Calculated properties

Within HSE06 (CP2K, on relaxed structures), the Si⁰–Si²⁺–O pathway for silicon migration (entry 46, Si–Si distance of 2.34 Å and Si–O–Si angle of 150°) in model B of the interface between (001) silicon and SiO₂ at +5.6% strain is found to have a formation energy referenced to the atom in crystalline Si of 3.51 eV and a reaction energy of the hop of -0.024 eV.

the P hop along Si3+–O–Si4+ bridge no. 1 (bridging angle 123°) in Si(001)–SiO₂ interface model B at strain ε = -1.2% was studied in PET-MAD (a learned potential), where its formation energy referenced to the atom in crystalline Si equals 3.93 eV and its reaction energy of the hop equals 0.313 eV.

Ge migration along O-Si⁴⁺-O at the Si(001)/SiO₂ interface under +0.7% strain (model A, around site 18, Si-O-Si angles 144° and 154°) was studied in HSE, where its formation energy referenced to the atom in crystalline Si equals 2.83 eV and its migration barrier E_m equals 1.52 eV.